Ti8C3P2N3 (P-3m1) by HSE06 -> E_form -1.38 eV atom⁻¹